Simulation summary

Compound, Space group, Functional, Remark, Electron band mass [m₀]
HgNa₂Br₄, No. 65, DFT (LDA), -, 0.31
SnNaKF₆, No. 149, r2SCAN+SOC, -, 0.73
Ga₅InSb₆, No. 156, DFT-HSE06, -, 0.04
BiGa₂Rh₄V₄Sb, No. 82, DFT-r2SCAN, doubtful, 0.44